According to r2SCAN, CuSe3TlZr [Cmcm, orthorhombic] has an RMS atomic displacement (Tl, a axis, 298 K) of 0.150 Å, a r.m.s. amplitude of vibration of thallium parallel to the b axis at 298 K of 0.164 Å, a root-mean-square displacement of thallium along the c axis at 298 K of 0.215 Å, an RMS atomic displacement (Cu, a axis, 298 K) of 0.132 Å, a r.m.s. amplitude of vibration of copper parallel to the b axis at 298 K of 0.133 Å and a root-mean-square displacement of copper along the c axis at 298 K of 0.115 Å. According to r²SCAN+rVV10, Ba4KOSb3 [I4/mcm, tetragonal] (remark: without LO-TO splitting) has a highest phonon wavenumber at q = 0 (without LO–TO splitting) of 295 cm⁻¹. According to r2SCAN, ZrO2 [Pnma] (at 300 K) has a median free path ℓ of the phonons that carry heat of 60 nm, a median heat-carrier speed of 3.8 km s⁻¹ and a median phonon lifetime (heat-carrying modes) of 14 ps. At the r2SCAN level, MgS [R3m, rhombohedral] (remark: signs depend on the cell's orientation) shows a r33 (ionic) of -1.09 pm/V, a r13 (ionic) of 0.45 pm/V, a r51 (ionic) of 0.41 pm/V and a r22 (ionic) of 0.29 pm/V.